Computed values

1. tetragonal CaLiAs (space group No. 129): DFT-r2SCAN formation energy -1.22 eV/atom
2. monoclinic CrSc2C2 (space group No. 12), (001) surface, 22.0 Å film: DFT-r2SCAN mean distance to the nearest neighbour 1.991 Å, distance between the film's outermost nuclei 20.89 Å, shortest distance between two atoms 1.769 Å
3. orthorhombic KCsS (space group No. 62): SCAN mean electron effective mass 0.31 m_e
4. Ca2AgGaN (space group P21/m): r²SCAN+SOC density of states within about 0.2 eV of the Fermi level 0.297 states/eV per atom
5. thortveitite-type In2Ge2O7, Cr substitutional on Ge, 1 in 8: GW (G₀W₀@r²SCAN) (remark: doubtful) theoretical widest gap near the Fermi level 2.097 eV; vs experimental value: undoped In2Ge2O7 (C2/m): band gap 4.43 eV
6. tetragonal WCaO4 (space group No. 141), (100) surface, 11.0 Å film: HISS theoretical band gap 6.76 eV
7. L12 InPt3, Pb substitutional on In, 25% Pb: rev-vdW-DF2 density of states within about 0.4 eV of the Fermi level 0.625 states/eV per atom
8. monoclinic ordered Ga0.5Al0.5Sb0.25P0.75 (space group No. 6): DFT-PBEsol mean distance from Sb to its 4 nearest neighbours 2.586 Å, mean distance from P to its 4 nearest neighbours 2.388 Å
9. monoclinic WTiO5 (space group No. 8): DFT-HSE06 volume 13.1 Å³/atom
10. rhombohedral InKSbH (space group No. 160), neutral Sb monovacancy, 52-atom cell: DD-r²SCANH (remark: doubtful) net spin moment of the cell 1 μB
11. SnCu2S3, (010)-cut slab, about 11 Å thick (on the ordered crystal's own axes): MS0 electron affinity 4.57 eV
12. Ca2PbSnO6 (space group P21/c), (010) surface, 11.6 Å film: HSEsol ionization energy 7.26 eV